Computed values

PF2* → PF* + F* on Co/Si-terminated CoSi(100)
functional: rev-vdW-DF2
remark: this method missed its lab check
E_a from the adsorbed reactant: 0.36 eV